Within r2SCAN+U, ZnNiGeO4 (Cmcm) is found to have a ΔEf of -1.6 eV per atom.
Within DFT (r2SCAN), Ba2ZnSi2 (C2/m) is found to have a ΔEf of -0.4 eV per atom.
Mg4PdAg3 (P4/mmm) was studied in DFT (r2SCAN), where its ΔEf equals -0.3 eV per atom.
CsAgThSe3 (Cmcm) was studied in r2SCAN+rVV10, where its ΔEf equals -1.5 eV per atom.
Within DFT (r2SCAN), Sr2CuIO6 (I4/m) is found to have a ΔEf of -1.7 eV per atom.
Within DFT (r2SCAN), In2Al (I4/mcm) is found to have a ΔEf of 0.1 eV per atom.
Within r2SCAN+rVV10, Na3CePa2Se6 (C2/m) is found to have a ΔEf of -1.6 eV per atom.
La2MnGa6 (Fm-3m) was studied in DFT (r2SCAN), where its ΔEf equals -0.6 eV per atom.
Within r2SCAN+rVV10, Na2UBr6 (P-31m) is found to have a ΔEf of -1.7 eV per atom.
Sr3RhAg (P21/c) was studied in DFT (r2SCAN), where its ΔEf equals -0.2 eV per atom.
RaUBr6 (Cc) was studied in r2SCAN+rVV10, where its ΔEf equals -1.9 eV per atom.
CsGeICl2 (Cm) was studied in r2SCAN+rVV10, where its ΔEf equals -1.4 eV per atom.
CuMn3Cr8S16 (R3m) was studied in DFT (r2SCAN), where its ΔEf equals -1.0 eV per atom.
Within DFT (r2SCAN), CeNi9In2 (P4/mbm) is found to have a ΔEf of -0.2 eV per atom.
Na2Sc3Cl8 (Cm) was studied in DFT (r2SCAN), where its ΔEf equals -2.2 eV per atom.
Within r2SCAN+rVV10, C3H14Cl5N (Cc) is found to have a ΔEf of -0.4 eV per atom.